C7H6N2O8 (C2) by MS-B86bl (remark: doubtful: it includes the strain energy of another functional's geometry) → energy of formation -0.35 eV/atom
potassium calcium chloride (K2CaCl4) (I4/mmm) by PET-MAD-S 1.6+D3(BJ) (machine-learned potential) → elastic constant C44 7.01 GPa, Poisson's ratio (Hill average) 0.295, longitudinal speed of sound in a polycrystal 4.309 km/s, transverse speed of sound in a polycrystal 2.323 km/s, elastic Debye temperature 244.9 K
cobalt palladium telluride (Co3PdTe8) (C2/m), uniaxial [010] strain of +1.6%, laterally clamped by DFT-r2SCAN → density of states within about 0.4 eV of the Fermi level 0.474 states/eV per atom, energy relative to the unstrained cell 2.056 meV/atom, uniaxial stress, positive in tension 1.645 GPa
LiYNiSn (F-43m) by PET-OMat-S (machine-learned potential) → volume 17.6 Å³/atom
intermetallic Mn4Pt2ZnCu (C222) by DFT-r2SCAN → density 10.93 g/cm³, mean distance to the nearest neighbour 2.665 Å, lattice constant a 5.351 Å, lattice constant b 7.833 Å, lattice constant c 5.355 Å, mean distance from the Zn site to its 12 nearest neighbours 2.711 Å
Ti2HfIr2CoAl2 (P-4m2) by DFT-HSE06 → density of states within about 0.2 eV of the Fermi level 0.300 states/eV per atom
ordered Cd0.5Zn0.5Se (P3m1), -3.6% (0001) biaxial strain by Stillinger-Weber (force field) → energy relative to the unstrained cell 26.41 meV/atom, mean in-plane stress, positive in tension -4.619 GPa
TiCu2 (Cmcm), -0.75% uniaxial strain along [001] by DFT-r2SCAN → longest distance from Ti to its first shell of neighbours 2.895 Å, mean transverse strain 0.169 %
niobium platinum sulfide (NbPtS4) (P2/m) by LAK → density of states within about 0.2 eV of the Fermi level 0.599 states/eV per atom
calcium nickel antimonide (CaNiSb2) (P4/nmm) by DFT-r2SCAN → energy of formation -0.61 eV/atom
yttrium titanium oxide (Y3TiO) (Pm-3m), with the lattice vectors of Y3ZrO by SevenNet-l3i5 (machine-learned potential) → bulk modulus 69 GPa
HfSbTe4 (C2) by r2SCAN+D3(BJ) → density 6.988 g/cm³, mean distance to the nearest neighbour 2.902 Å, lattice constant a 14.22 Å, lattice constant b 8.204 Å, lattice constant c 14.95 Å, β of the conventional cell 117.9 °